DFT results

formula & symmetry & method & Debye temperature derived from elastic moduli [K] \\
\hline
ThHf₂O₆ (thorium hafnium oxide) & C2/m, #12 & GGA-PBEsol & 361.8 \\